Hf2ZrSTe3Se2 (No. 8) | optB88-vdW | density of states within about 0.4 eV of the Fermi level 0.200 states/eV per atom
Y2Ti2GeSi (P4mm) | rev-vdW-DF2 | density of states within about 0.4 eV of the Fermi level 1.052 states/eV per atom